CdHgTe2 (space group P-4m2), +2% uniaxial strain along [100], other dimensions held / Stillinger-Weber (force field) / energy relative to the unstrained cell: 2.786 meV/atom / uniaxial stress, positive in tension: 1.306 GPa
ordered W$_{0.5}$Mo$_{0.5}$ (space group Amm2), +1.5% strain along [010], no Poisson relaxation / PET-OMat-S (machine-learned potential) / energy relative to the unstrained cell: 4.982 meV/atom / uniaxial stress, positive in tension: 6.625 GPa
Ni$_{2}$CoMn (space group Pmmm), under uniaxial strain of -2.4% in the [100] direction / MEAM (force field) / energy relative to the unstrained cell: 4.642 meV/atom / uniaxial stress, positive in tension: -5.683 GPa
21R-silicon carbide, +1.5% (11$\bar{2}$0) biaxial strain, out-of-plane dimension fixed / LDA (remark: doubtful) / energy relative to the unstrained cell: 8.214 meV/atom
BaCaSb4 (space group Pm), +1.6% biaxial strain in the (001) plane / PBE / energy relative to the unstrained cell: 2.706 meV/atom / mean in-plane stress, positive in tension: 0.811 GPa
alpha-germanium nitride, under uniaxial strain of -1.5% in the [1$\bar{1}$00] direction / PBEsol / energy relative to the unstrained cell: 2.133 meV/atom / uniaxial stress, positive in tension: -3.493 GPa
Ni$_{6}$CoMn (space group P4/mmm), biaxial ε$_{∥}$ = +3%, (001) plane / MACE-MPA-0 (machine-learned potential) / energy relative to the unstrained cell: 14.93 meV/atom / mean in-plane stress, positive in tension: 6.471 GPa
zinc-blende aluminum nitride, +1.6% (001) biaxial strain, out-of-plane dimension fixed / PBEsol / energy relative to the unstrained cell: 7.062 meV/atom / mean in-plane stress, positive in tension: 6.706 GPa
orthorhombic tridymite (silica) (space group C222$_{1}$), under uniaxial strain of +1.5% in the [010] direction / Tersoff (force field) / energy relative to the unstrained cell: 1.025 meV/atom / uniaxial stress, positive in tension: 1.428 GPa
CdZn3Te4 (space group P3m1), +1.5% uniaxial strain along [0001] / PBE / energy relative to the unstrained cell: 1.487 meV/atom / uniaxial stress, positive in tension: 1.077 GPa
bismuth sodium titanate (space group C2/m), biaxial ε$_{∥}$ = -2%, (100) plane / r2SCAN / energy relative to the unstrained cell: 6.259 meV/atom / mean in-plane stress, positive in tension: -3.136 GPa
rock-salt AgF (space group Fm-3m), +0.75% biaxial strain in the (001) plane / PBE / energy relative to the unstrained cell: 0.131 meV/atom / mean in-plane stress, positive in tension: 0.239 GPa
ScTaO4 (space group Pc), +2% biaxial strain in the (010) plane, other dimensions held / r2SCAN (remark: doubtful) / energy relative to the unstrained cell: 7.150 meV/atom
ordered Zr$_{0.5}$Ti$_{0.5}$O$_{2}$ (space group Pmn2$_{1}$), under uniaxial strain of +2% in the [100] direction / PET-MAD-S 1.6 (machine-learned potential) / energy relative to the unstrained cell: 3.419 meV/atom / uniaxial stress, positive in tension: 2.912 GPa
La2FeCoO6 (space group P-1), +4.5% uniaxial strain along [100], other dimensions held / MACE-MPA-0 (machine-learned potential) / energy relative to the unstrained cell: 16.59 meV/atom / uniaxial stress, positive in tension: 9.263 GPa
hexagonal sodium antimonide, biaxial ε$_{∥}$ = -0.8%, (0001) plane / RPBE / energy relative to the unstrained cell: 1.068 meV/atom / mean in-plane stress, positive in tension: -0.424 GPa